Simulation summary

Crystal; System; Theory; Remark; Result
fluorinated monoclinic HfO2(-111), with 18.3 F per nm²; "reaction Hf(N2H4)* + N2H4(g) → Hf(N2H4)2* at a top Hf atom (originally bonded to 6 F; already out on the surface, 6.3 Å from its lattice site), in a rebuilt form of the surface, 1.31 nm² cell"; rev-vdW-DF2//r2SCAN+rVV10; "not checked against measurements; the surface has many rebuilt forms, and lower ones may exist; the surface is metastable, as it has a lower form"; reaction energy of the ligand's uptake -1.74 eV
amorphous InGaZnO4 slab bearing 6.9 OH per square nanometer of surface; "band of the Ga-O stretch of OH bonded to Ga (the lower in wavenumber of 2 such; one mode per cell) at the reacting site before the step O-H* + Si(OEt)4 → O-Si(OEt)3* + EtOH, cell area 1.2 nm²"; rev-vdW-DF2; one small patch, and a learned potential made the glass; mean length of the stretching bonds 1.840 Å
isolated Sb adatom at a close-packed step edge of Al(100); -; transition-state theory on RPBE with r2SCAN+rVV10's prefactor; the same calculation in r2SCAN+rVV10 missed its lab check on barriers; "rate per path of descending the step by a hop (25 °C) 0.23 s⁻¹; rate per path of descending the step by a hop (100 °C) 88 s⁻¹; rate per path of descending the step by a hop (250 °C) 77000 s⁻¹; rate per path of descending the step by a hop (400 °C) 3.3e+06 s⁻¹"
beta-gallium sesquioxide; iron substituting for gallium, octahedral Ga site, charge state +1, 2 unpaired electrons, no free-carrier scattering, 1×10²⁰ cm⁻³, direction-averaged; r2SCAN + T-matrix and Boltzmann transport; "this method missed its lab check on dopants that give free carriers; the defect's scattering is probably a little low; leaves out scattering by the defect's spin or reorientation; the change in the bonds probably reaches beyond the atoms calculated"; lattice thermal conductivity at 300 K (with only the defect's force-constant change) 17.8 W/(m K)
W30Si45C25 in amorphous form; quenched from the melt; r2SCAN on PBEsol geometries; "some light atoms bonded to each other; a learned potential made the glass"; "rough share of the projected density of states at the Fermi level (on W) 78 %; rough share of the projected density of states at the Fermi level (on Si) 14 %; rough share of the projected density of states at the Fermi level (on C) 9 %"
amorphous Ga-Zn oxide (Ga:Zn = 5:1); "Ga atom (bonded to 4 O; 3.07 Å from the defect) at an O vacancy (charge +2; the missing O was bonded to 3 Ga; nearest metals Ga at 2.0 Å, Ga at 2.2 Å, Ga at 2.2 Å, Ga at 3.1 Å and Ga at 3.6 Å)"; r2SCAN; "not checked against measurements; a learned potential made the glass; without the cell's charged background, about 0.2 eV higher per unit of positive charge; with the core hole its sign may differ"; "initial-state Ga 1s binding-energy shift (relative to its element's mean in the defect-free film) 0.13 eV; initial-state Ga 1s binding-energy shift (relative to the same atom without the defect) 0.40 eV"
free-standing (101) slab of tetragonal (P42/nmc) ZrO2 with 6 cation layers; orientation given for a 3.6 × 3.6 × 5.2 Å bulk cell, uncapped, beryllium doping in the second cation plane, 1 Be in place of Zr with 1 oxygen vacancy per 45 Å² cell; PBEsol on r2SCAN+rVV10 geometries; "not checked against measurements; the doped film is only metastable"; "solution energy (taking up wurtzite BeO and giving off monoclinic ZrO2) 1.461 eV per Be; change on doping in the vacuum-level step (face near the dopants minus far face) -0.85 eV"
reaction Ti(CH3)2Cp2* → Ti(CH2)(CH3)Cp2* + H* on Si-terminated C54-TiSi2(111) precovered with 8.8 Cl per nm²; surface cell area 1.82 nm²; RPBE//rev-vdW-DF2; "the barrier may be far too high, as the path may not begin at the reactant's lowest pose; the surface itself rearranges; counts from the reactant's rearranged layer; the top may be too high, as its layer is in a higher form than the reactant's; may include a further rebuilding of the surface; only an estimate, as no saddle converged; it binds differently on the clean surface"; energy of the transition state less that on the clean surface, both relative to the gas 2.75 eV